Computed values

compound, system, method, remark, total energy minus that of 0.875 rock-salt CaO + 0.125 rock-salt BaO [meV per formula unit]
rock-salt CaO with 2 Ba for Ca in 16 formula units, "one quasi-random cell, stress-free", HSE06 on r2SCAN+rVV10 geometries, not checked against measurements, 114.9